Calculated properties

Compound  System  Theory  Remark  Result
a-In–Ga–Zn–O with cation ratio In:Ga:Zn = 2:2:1  28 Ga atoms, pristine, quenched model 3  r2SCAN  not checked against measurements; a learned potential made the glass  mean initial-state Ga 1s binding-energy shift (of the 18 bonded to 4 O, relative to the mean of all) -0.04 eV; mean initial-state Ga 1s binding-energy shift (of the 10 bonded to 5 O, relative to the mean of all) 0.07 eV
amorphous In-Ga-Zn oxide (In:Ga:Zn = 2:3:1)  36 Ga atoms, defect-free, quenched sample 1  r2SCAN  not checked against measurements; a learned potential made the glass  mean initial-state Ga 1s binding-energy shift (of the 27 bonded to 4 O, relative to the mean of all) 0.02 eV; mean initial-state Ga 1s binding-energy shift (of the 9 bonded to 5 O, relative to the mean of all) -0.06 eV
a-In–Ga–Zn–O with cation ratio In:Ga:Zn = 4:1:1  12 Ga atoms, pristine, quenched model 1  r2SCAN  not checked against measurements; a learned potential made the glass  mean initial-state Ga 1s binding-energy shift (of the 6 bonded to 4 O, relative to the mean of all) -0.01 eV; mean initial-state Ga 1s binding-energy shift (of the 6 bonded to 5 O, relative to the mean of all) 0.01 eV
a-In–Ga–Zn–O with cation ratio In:Ga:Zn = 1:4:1  48 Ga atoms, pristine, quenched model 2  r2SCAN  not checked against measurements; a learned potential made the glass  mean initial-state Ga 1s binding-energy shift (of the 28 bonded to 4 O, relative to the mean of all) 0.01 eV; mean initial-state Ga 1s binding-energy shift (of the 16 bonded to 5 O, relative to the mean of all) 0.04 eV; mean initial-state Ga 1s binding-energy shift (of the 4 bonded to 6 O, relative to the mean of all) -0.23 eV
a-In–Ga–Zn–O with cation ratio In:Ga:Zn = 3:1:1  14 Ga atoms, pristine, quenched model 3  r2SCAN  not checked against measurements; a learned potential made the glass  mean initial-state Ga 1s binding-energy shift (of the 12 bonded to 4 O, relative to the mean of all) 0.01 eV
amorphous In-Ga-Zn oxide (In:Ga:Zn = 5:1:3)  8 Ga atoms, defect-free, quenched sample 3  r2SCAN  not checked against measurements; a learned potential made the glass  mean initial-state Ga 1s binding-energy shift (of the 4 bonded to 4 O, relative to the mean of all) -0.14 eV; mean initial-state Ga 1s binding-energy shift (of the 4 bonded to 5 O, relative to the mean of all) 0.14 eV
a-In–Ga–Zn–O with cation ratio In:Ga:Zn = 10:1:1  6 Ga atoms, pristine, quenched model 4  r2SCAN  not checked against measurements; a learned potential made the glass  mean initial-state Ga 1s binding-energy shift (of the 5 bonded to 4 O, relative to the mean of all) -0.01 eV
amorphous InGaZnO4  24 Ga atoms, defect-free, quenched sample 4  r2SCAN  not checked against measurements; a learned potential made the glass  mean initial-state Ga 1s binding-energy shift (of the 17 bonded to 4 O, relative to the mean of all) 0.01 eV; mean initial-state Ga 1s binding-energy shift (of the 5 bonded to 5 O, relative to the mean of all) 0.11 eV
amorphous indium-gallium oxide (3:1 In:Ga)  18 Ga atoms, pristine, quenched model 2  r2SCAN  not checked against measurements; a learned potential made the glass  mean initial-state Ga 1s binding-energy shift (of the 12 bonded to 4 O, relative to the mean of all) 0.01 eV; mean initial-state Ga 1s binding-energy shift (of the 6 bonded to 5 O, relative to the mean of all) -0.03 eV
amorphous Ga-Zn oxide (Ga:Zn = 1:1)  36 Ga atoms, defect-free, quenched sample 1  r2SCAN  not checked against measurements; a learned potential made the glass  mean initial-state Ga 1s binding-energy shift (of the 30 bonded to 4 O, relative to the mean of all) 0.01 eV; mean initial-state Ga 1s binding-energy shift (of the 6 bonded to 5 O, relative to the mean of all) -0.06 eV